Computed values

When MnCoAlIn (Imma) is calculated with revPBE, the magnetic moment is 0.6 μB per atom.
When Y2GaSc9N12 (#12) is calculated with DFT-PBE, the density is 4.735 g/cm³, the mean distance to the nearest neighbour is 2.243 Å, the lattice constant a is 9.160 Å, the lattice constant b is 9.159 Å, the lattice constant c is 7.234 Å and the β of the conventional cell is 108.6 °.
We ran DFT-PBEsol on Pd2GaSb (#31) and found that its formation energy is -0.5 eV per atom.
When a selenium-for-tellurium substitution (Se_Te) in antifluorite Rb2Te (1 of 8 replaced) is calculated with PW91 (remark: doubtful: it includes the strain energy of another functional's geometry), the substitution energy is -0.2 eV.